Relaxed structures from a DFT study of interstitial C near the interface of Al2O3 on 4H-SiC(0001)

They can include metastable forms and reference structures, such as a clean host or a free molecule. Learned potentials proposed many of the starting structures, and made any amorphous part.

A periodic cell (Al100C151H8O162Si150, charge -2), relaxed in HSE06:
571
Lattice="10.6706 11.0892 0 -11.5242 11.0892 0 0.2194 0.2714 24.2736" pbc="T T T"
C -3.358 11.873 0.127
C 7.74 11.874 0.128
C -0.782 3.071 0.228
C -3.793 3.735 0.219
C -4.621 6.643 0.23
C 0.427 8.196 0.212
C -5.521 9.613 0.186
C 5.578 9.615 0.182
C -1.207 14.159 0.222
C -4.219 14.823 0.213
C -7.252 15.51 0.174
C 3.846 15.515 0.183
C -5.046 17.732 0.221
C 0.003 19.285 0.208
C -2.85 19.99 0.245
C 0.046 0.08 0.29
C -7.676 7.505 0.279
C 3.423 7.503 0.272
C -2.428 8.899 0.258
C -8.519 10.467 0.274
C 2.578 10.467 0.271
C -0.381 11.168 0.29
C -6.36 12.592 0.318
C 4.738 12.594 0.323
C 2.204 2.325 0.374
C 1.282 5.224 0.37
C -1.646 5.967 0.433
C 1.778 13.413 0.373
C 0.856 16.313 0.367
C -2.071 17.056 0.426
Si -2.501 2.508 0.802
Si -6.366 6.178 0.775
Si 4.731 6.174 0.764
Si -4.211 8.387 0.8
Si 6.892 8.389 0.788
Si -5.049 11.341 0.81
Si 6.048 11.34 0.816
Si -2.926 13.598 0.796
Si -5.925 14.344 0.846
Si 0.449 1.829 0.89
Si -3.374 5.436 0.913
Si 1.697 7.003 0.872
Si -7.186 9.198 0.908
Si 3.913 9.196 0.908
Si -10.233 9.888 0.888
Si 0.864 9.889 0.888
Si -2.106 10.668 0.863
Si 8.991 10.668 0.862
Si 0.023 12.917 0.888
Si 5.172 14.346 0.854
Si -3.8 16.526 0.905
Si 1.269 18.092 0.871
Si 2.628 4.043 1.006
Si -1.191 7.688 0.997
Si -8.044 12.149 0.988
Si 3.054 12.148 0.989
Si 2.199 15.132 1.006
Si -1.618 18.777 0.991
Si -0.399 4.729 1.062
Si -0.826 15.818 1.056
C -2.506 2.51 2.729
C -6.366 6.215 2.708
C 4.732 6.2 2.687
C -4.196 8.426 2.715
C 6.914 8.426 2.695
C -5.063 11.372 2.724
C 6.033 11.372 2.729
C -2.93 13.6 2.723
C -5.927 14.342 2.746
C 0.482 1.794 2.78
C 2.612 4.015 2.849
C -3.371 5.46 2.795
C 1.745 6.957 2.773
C -1.221 7.697 2.847
C -7.214 9.195 2.778
C 3.888 9.189 2.777
C -10.191 9.916 2.776
C 0.906 9.919 2.772
C -2.082 10.657 2.757
C 9.014 10.656 2.757
C -8.06 12.137 2.829
C 3.036 12.139 2.828
C 0.056 12.885 2.778
C 5.169 14.348 2.754
C 2.184 15.107 2.849
C -3.795 16.548 2.785
C 1.318 18.048 2.773
C -1.645 18.785 2.841
C -0.385 4.732 2.889
C -0.811 15.821 2.883
Si 5.2 7.917 3.334
Si -1.238 1.29 3.4
Si -2.107 4.222 3.439
Si -5.085 4.984 3.396
Si 3.046 5.752 3.42
Si -2.94 7.193 3.415
Si -5.917 7.938 3.361
Si -8.918 8.684 3.412
Si 2.176 8.684 3.415
Si -0.802 9.432 3.425
Si 7.306 10.146 3.386
Si -3.788 10.15 3.379
Si -6.761 10.901 3.415
Si 4.333 10.9 3.425
Si -9.777 11.638 3.421
Si 1.321 11.639 3.424
Si -1.661 12.383 3.398
Si -4.637 13.103 3.365
Si 6.456 13.103 3.376
Si -7.617 13.869 3.437
Si 3.479 13.869 3.441
Si -2.532 15.313 3.434
Si -5.507 16.068 3.386
Si 2.615 16.841 3.417
Si -3.366 18.281 3.411
Si -1.233 20.52 3.423
Si 0.905 3.502 3.466
Si 0.058 6.47 3.469
Si 0.478 14.592 3.465
Si -0.37 17.559 3.463
C 5.218 7.892 5.204
C 0.909 3.503 5.336
C -2.094 4.234 5.32
C 3.047 5.737 5.309
C 0.059 6.467 5.338
C -2.938 7.203 5.303
C -5.922 7.943 5.268
C -8.913 8.686 5.301
C 2.177 8.69 5.296
C -0.802 9.437 5.307
C 7.3 10.146 5.283
C -3.795 10.151 5.273
C -6.777 10.9 5.297
C 4.306 10.897 5.306
C -9.772 11.64 5.305
C 1.318 11.649 5.304
C -1.661 12.384 5.294
C 9.435 12.379 5.296
C -4.643 13.101 5.269
C 6.445 13.104 5.277
C -7.625 13.858 5.316
C 3.468 13.866 5.316
C 0.482 14.597 5.336
C -2.515 15.322 5.316
C -5.494 16.056 5.275
C 5.591 16.076 5.291
C 2.617 16.833 5.303
C -0.365 17.555 5.334
C -3.356 18.284 5.296
C -1.231 20.521 5.307
Si 0.471 1.778 5.939
Si 2.62 4.01 5.943
Si -0.379 4.739 5.948
Si -3.37 5.478 5.927
Si -6.346 6.225 5.924
Si 4.768 6.203 5.929
Si -1.225 7.71 5.939
Si -4.219 8.433 5.919
Si 6.881 8.421 5.942
Si 3.944 9.11 5.857
Si -7.202 9.174 5.921
Si 0.908 9.93 5.949
Si -2.095 10.659 5.919
Si 8.998 10.653 5.928
Si -5.07 11.381 5.912
Si 6.013 11.37 5.931
Si -8.062 12.132 5.926
Si 3.019 12.138 5.942
Si 0.044 12.874 5.946
Si -2.949 13.603 5.927
Si 8.141 13.598 5.931
Si -5.908 14.341 5.92
Si 5.179 14.345 5.931
Si 2.191 15.106 5.939
Si -0.806 15.829 5.947
Si -3.793 16.564 5.926
Si 1.338 18.054 5.944
Si -1.656 18.79 5.935
Si 0.475 21.004 5.933
Si 1.773 6.973 5.955
C 4.202 8.803 7.594
C 0.474 1.779 7.818
C 2.617 3.997 7.823
C -0.378 4.738 7.825
C -3.356 5.486 7.804
C 4.803 6.098 7.805
C 1.767 6.965 7.829
C -1.217 7.722 7.815
C -4.224 8.433 7.804
C 6.954 8.409 7.821
C -7.208 9.178 7.813
C 0.823 9.971 7.82
C -2.138 10.672 7.798
C 9.004 10.658 7.81
C -5.092 11.371 7.794
C 5.994 11.372 7.801
C -8.067 12.132 7.805
C 2.961 12.261 7.804
C 0.026 12.897 7.828
C -2.961 13.606 7.812
C 8.138 13.6 7.815
C -5.901 14.31 7.802
C 5.176 14.348 7.816
C 2.176 15.156 7.817
C -0.805 15.838 7.826
C -3.772 16.562 7.805
C 4.329 17.32 7.81
C 1.342 18.064 7.823
C -1.625 18.793 7.807
C 0.481 21.005 7.813
Si -0.823 3.005 8.434
Si -1.649 5.999 8.442
Si -4.631 6.708 8.449
Si 3.529 7.346 8.424
Si -2.52 8.938 8.439
Si -8.49 10.417 8.448
Si -0.448 11.166 8.436
Si -3.411 11.884 8.437
Si 7.687 11.866 8.442
Si -6.352 12.609 8.421
Si 4.703 12.594 8.445
Si -9.34 13.368 8.444
Si -1.26 14.111 8.438
Si -4.214 14.862 8.45
Si 6.881 14.861 8.45
Si -7.174 15.53 8.44
Si 3.902 15.592 8.435
Si -2.08 17.083 8.443
Si 0.059 19.28 8.449
Si -2.919 20.005 8.449
Si -0.811 22.228 8.433
Si 1.335 5.238 8.458
Si 0.51 8.224 8.473
Si 5.593 9.63 8.484
Si -5.501 9.655 8.455
Si 1.729 13.461 8.453
Si 0.898 16.353 8.458
Si -5.047 17.787 8.461
Si 3.045 18.544 8.45
Si 2.357 10.7 8.64
C 3.634 9.585 8.707
C -0.833 2.994 10.312
C -1.636 6.014 10.313
C -4.626 6.708 10.332
C 3.476 7.365 10.325
C -2.53 8.949 10.318
C -0.444 11.159 10.315
C -3.439 11.884 10.333
C 7.681 11.878 10.341
C -6.358 12.633 10.292
C 4.721 12.642 10.321
C -1.276 14.101 10.316
C -7.189 15.551 10.332
C 3.905 15.592 10.327
C -2.063 17.101 10.317
C 3.033 18.542 10.346
C 0.063 19.273 10.342
C -2.932 20.024 10.329
C -0.803 22.217 10.314
C 1.323 5.209 10.36
C 0.497 8.204 10.372
C 5.662 9.631 10.409
C -5.516 9.652 10.361
C -8.491 10.432 10.353
C -9.334 13.373 10.354
C 1.736 13.46 10.367
C -4.208 14.888 10.364
C 6.902 14.894 10.36
C 0.894 16.338 10.36
C -5.046 17.779 10.359
Si 3.793 9.242 10.596
C 2.422 10.635 10.551
Si 0.465 1.771 10.892
Si 2.628 4.01 10.935
Si -0.406 4.734 10.932
Si 1.784 6.93 10.948
Si -2.139 10.677 10.909
Si 8.987 10.658 10.9
Si 0.024 12.882 10.899
Si -2.985 13.601 10.893
Si 8.124 13.593 10.893
Si -5.903 14.348 10.911
Si 5.203 14.358 10.901
Si 2.192 15.15 10.947
Si -0.834 15.833 10.94
Si 4.344 17.317 10.934
Si 0.474 20.989 10.945
Si -3.306 5.547 11.025
Si 4.769 6.205 10.956
Si -1.231 7.736 10.959
Si -4.223 8.422 10.992
Si 6.884 8.411 11.032
Si -7.225 9.172 10.95
Si 0.824 9.952 11.022
Si -5.14 11.381 10.974
Si 5.957 11.354 10.984
Si -8.043 12.163 10.954
Si 3.011 12.261 11.044
Si -3.73 16.627 11.034
Si 1.325 18.038 10.962
Si -1.657 18.822 10.959
H 0.487 1.723 12.368
H 4.757 6.132 12.45
H 0.053 12.815 12.375
H 4.317 17.3 12.424
O -0.518 4.669 12.516
O 3.618 9.261 12.497
O 9.08 10.741 12.539
O -2.058 10.753 12.543
O -0.914 15.749 12.524
O 2.785 4.023 12.621
O 1.843 6.873 12.62
O -1.369 7.897 12.614
O 6.95 8.229 12.628
O -4.196 8.282 12.591
O -7.363 9.264 12.606
O -5.367 11.417 12.603
O 5.707 11.416 12.617
O -7.897 12.259 12.633
O -3.106 13.549 12.558
O 8.019 13.54 12.562
O -5.902 14.278 12.588
O 5.234 14.333 12.576
O 2.383 15.173 12.625
O 1.406 17.995 12.625
O -1.748 18.984 12.62
O 0.457 20.8 12.594
O -3.098 5.712 12.657
O 0.752 9.715 12.66
O 3.227 12.382 12.717
O -3.466 16.747 12.675
Al 4.181 10.764 13.38
Al -2.988 7.426 13.544
Al -6.867 10.84 13.469
Al -7.489 14.019 13.538
Al 3.677 14.075 13.541
Al 2.108 8.527 13.577
Al -2.177 15.213 13.631
Al -3.362 18.491 13.565
Al -1.724 4.112 13.655
Al -0.943 9.44 13.685
Al 9.134 12.153 13.734
Al 1.594 19.598 13.654
Al -1.364 20.546 13.67
Al -1.987 12.14 13.755
Al -4.62 13.474 13.755
Al 6.488 13.488 13.768
Al 2.56 5.445 13.902
Al 2.12 16.522 13.93
O -0.763 2.628 14.138
O -1.224 13.714 14.134
O 10.457 11.131 14.419
O -0.708 11.112 14.47
O -3.327 3.792 14.594
O -2.407 8.895 14.614
O -8.375 10.147 14.6
O 2.725 10.127 14.59
O -3.595 12.132 14.602
O 7.537 12.134 14.602
O -6.391 13.058 14.634
O -3.788 14.869 14.6
O -2.798 19.985 14.622
O 3.938 4.403 14.72
O 2.895 7.092 14.711
O 4.798 13.201 14.683
O 3.514 15.533 14.728
O 2.442 18.186 14.722
O 0.496 8.843 14.804
O 0.063 19.912 14.771
Al 1.02 10.948 14.871
Al -10.029 11.02 14.872
O -9.515 12.734 14.908
O 1.516 12.669 14.944
O 1.281 4.546 14.952
O 0.844 15.611 14.96
O -1.751 16.313 15.047
Al 0.712 2.795 15.057
O -1.312 5.236 15.052
O -5.965 10.49 15.149
Al 0.255 13.85 15.056
O -3.469 6.82 15.24
O 5.097 10.58 15.159
O -3.874 17.908 15.25
Al -3.116 5.15 15.722
Al -3.546 16.229 15.721
Al -4.424 11.193 15.783
Al 6.683 11.207 15.774
Al 0.162 5.489 15.968
Al -0.278 16.558 15.971
Al -7.29 9.624 16.067
Al 3.798 9.649 16.066
Al -2.948 8.382 16.216
Al 4.334 12.444 16.199
Al -6.797 12.463 16.232
Al -3.369 19.478 16.216
Al -7.09 15.483 16.407
Al 4.023 15.468 16.408
Al 2.842 7.178 16.461
Al 2.405 18.251 16.477
O -0.141 2.401 16.643
O 0.979 6.899 16.609
Al 0.373 8.624 16.608
O -10.526 10.668 16.633
O -0.602 13.487 16.65
O 0.534 17.982 16.596
Al -0.057 19.712 16.59
O 0.553 10.643 16.657
O -6.577 8.015 16.827
O 4.534 8.033 16.809
O -5.31 15.47 16.772
O 5.804 15.472 16.775
O -8.797 8.882 16.853
O 2.312 8.89 16.872
O -3.735 10.021 16.895
O 7.358 10.018 16.881
O -5.14 12.476 16.899
O 5.978 12.465 16.917
O -7.639 11.125 17.036
O 3.447 11.145 17.047
O 3.626 13.848 17.113
O -7.487 13.863 17.128
O -1.401 8.443 17.166
O -1.819 19.555 17.16
O -2.201 5.078 17.321
O 3.255 5.548 17.26
O -2.633 16.164 17.321
O 2.823 16.623 17.26
Al -0.214 12.024 17.542
Al 0.229 0.947 17.556
O 0.355 4.713 17.632
O -0.078 15.796 17.639
O -3.812 7.453 17.716
Al -4.69 14.042 17.694
Al 6.415 14.037 17.695
O -4.236 18.547 17.715
Al -1.057 3.58 17.753
Al -1.494 14.666 17.764
Al -9.187 10.438 17.864
Al 1.905 10.446 17.87
O -3.012 13.731 18.101
O 8.1 13.732 18.095
Al -5.474 7.786 18.201
Al 5.623 7.794 18.192
Al 1.885 5.175 18.409
Al -2.457 6.487 18.359
O -9.69 12.185 18.388
O 1.386 12.192 18.387
Al 1.46 16.244 18.41
Al -2.887 17.576 18.358
O -1.462 11.244 18.543
O 9.649 11.241 18.539
Al 2.848 13.177 18.54
O 0.575 9.05 18.644
Al -8.252 13.197 18.569
O 0.154 20.153 18.635
Al -3.964 10.317 18.682
Al 7.123 10.323 18.671
O -5.547 9.485 18.892
O 5.543 9.492 18.887
Al -1.2 9.054 18.986
Al -1.626 20.161 18.978
O -0.473 2.635 19.246
O 2.375 3.554 19.2
O 1.955 14.63 19.19
O -0.916 13.735 19.262
O -1.282 7.235 19.433
O -8.397 9.987 19.352
O 2.681 10.008 19.37
Al -2.384 12.564 19.405
Al 8.718 12.561 19.4
O -5.371 14.553 19.367
O 5.733 14.551 19.368
O -1.71 18.333 19.424
O -5.741 6.462 19.516
O 5.358 6.466 19.511
O -6.931 12.277 19.484
O 4.166 12.277 19.486
O -2.904 9.305 19.62
O 8.189 9.314 19.608
O -4.161 11.902 19.556
O 6.946 11.905 19.553
O 1.697 6.428 19.69
Al -6.788 10.469 19.674
Al 4.301 10.47 19.674
O 1.272 17.512 19.68
O -2.97 5.518 19.765
Al 1.782 8.416 19.844
O -3.396 16.609 19.764
Al 1.353 19.504 19.842
Al -4.625 5.118 19.944
Al -5.053 16.211 19.942
Al 1.01 2.839 20.115
Al 0.588 13.916 20.103
Al -5.611 13.14 20.456
Al 5.482 13.141 20.457
O -7.726 8.117 20.62
O 3.385 8.13 20.603
Al -1.676 6.286 20.931
Al -2.096 17.381 20.924
O -0.889 9.698 20.97
O -1.318 20.795 20.955
Al -6.67 6.884 21.062
Al 4.427 6.891 21.06
O -10.012 12.459 21.052
O 1.083 12.454 21.054
O 0.681 4.174 21.202
O -1.918 12.243 21.208
O 9.184 12.25 21.206
O 0.267 15.257 21.197
Al 1.502 5.807 21.432
Al -2.581 9.187 21.42
Al 8.518 9.192 21.408
O -6.589 10.316 21.439
O 4.511 10.321 21.439
Al 1.082 16.891 21.425
O 1.371 9.064 21.533
Al -0.38 11.355 21.502
Al 10.719 11.355 21.501
O 0.94 20.175 21.527
O 3.423 5.47 21.608
O -7.111 13.639 21.613
O 3.991 13.641 21.617
O 2.998 16.555 21.609
O -0.082 6.834 21.741
O -2.82 7.398 21.719
O -0.499 17.929 21.729
O -3.242 18.492 21.712
O -4.651 5.145 21.783
O -4.324 13.428 21.793
O 6.772 13.427 21.795
O -5.074 16.237 21.779
O -5.372 7.869 21.859
O 5.73 7.873 21.854
O -1.854 4.691 22.018
Al -8.073 9.325 22.048
Al 3.028 9.328 22.044
O -3.836 10.354 21.975
O 7.266 10.356 21.972
O -2.274 15.783 22.012
Al -8.547 12.529 22.137
Al 2.552 12.53 22.134
Al -3.274 12.028 22.387
Al 7.826 12.03 22.386
Al -3.444 3.954 22.527
Al -0.011 8.518 22.538
Al -5.352 9.587 22.496
Al 5.749 9.591 22.494
Al -3.866 15.047 22.521
Al -0.434 19.609 22.535
Al -4.214 6.78 22.577
Al -7.589 15.149 22.624
Al 3.512 15.149 22.629
Al -4.637 17.873 22.57
Al -0.26 4.215 22.745
Al -0.679 15.298 22.737
O -8.34 10.959 23.046
O 2.754 10.959 23.042
O -7.563 8.056 23.142
O 3.535 8.052 23.133
O -1.742 9.139 23.134
O -2.158 20.234 23.123
O 2.604 2.811 23.192
O 1.227 5.259 23.23
O -11.14 11.439 23.151
O -0.049 11.435 23.151
O 2.179 13.902 23.191
O 0.8 16.351 23.226
H -6.167 12.856 23.498
H 4.934 12.861 23.503
H -1.375 6.286 23.619
H -1.798 17.374 23.612
